Computed values

When NH4Sn(C2O4)F [P2_1/c, No. 14] is calculated with r2SCAN+rVV10, the calculated smallest direct gap is 2.90 eV and the calculated band gap including spin-orbit coupling is 2.81 eV.
When PbLa2Cl8 [C2/m, No. 12] is calculated with DFT-HSE06, the calculated smallest direct gap is 4.81 eV, the calculated band gap including spin-orbit coupling is 3.91 eV and the calculated SOC-corrected minimum direct gap is 4.17 eV.
When tremolite Ca2Mg5Si8O22(OH)2 is calculated with DFT-r2SCAN, the calculated smallest direct gap is 5.79 eV.
We ran r2SCAN+rVV10 on Rb2HoBiS4 [P2/m, No. 10] (remark: 4f levels left out) and found that its calculated smallest direct gap is 2.60 eV.
When Cs2BaPuO6 [Fm-3m] is calculated with DFT-HSE06, the calculated smallest direct gap is 2.41 eV, the calculated band gap including spin-orbit coupling is 1.90 eV and the calculated SOC-corrected minimum direct gap is 1.94 eV.
When VO2F [P1, No. 1] is calculated with DFT-HSE06, the calculated smallest direct gap is 3.11 eV and the calculated band gap including spin-orbit coupling is 3.07 eV.
We ran DFT-HSE06 on KScGe2Br8 [P-1] and found that its calculated smallest direct gap is 3.73 eV and its calculated band gap including spin-orbit coupling is 3.55 eV.
We ran DFT-HSE06 on Hg2SiO4 [Fddd, No. 70] and found that its calculated smallest direct gap is 2.91 eV, its calculated band gap including spin-orbit coupling is 2.92 eV and its calculated SOC-corrected minimum direct gap is 2.92 eV.
When AgGaMo2O8 [P-3m1, No. 164] is calculated with DFT-HSE06, the calculated smallest direct gap is 4.69 eV and the calculated band gap including spin-orbit coupling is 4.53 eV.
We ran DFT-HSE06 on Ag2Cr3NbS8 [C2, No. 5] and found that its calculated smallest direct gap is 0.51 eV.
When USnS4 [C2/m, No. 12] is calculated with DFT-HSE06, the calculated smallest direct gap is 1.05 eV, the calculated band gap including spin-orbit coupling is 0.56 eV and the calculated SOC-corrected minimum direct gap is 0.78 eV.
We ran DFT-r2SCAN on Sc3Au3Sb4 [I-43d, No. 220] and found that its calculated smallest direct gap is 0.82 eV and its calculated band gap including spin-orbit coupling is 0.59 eV.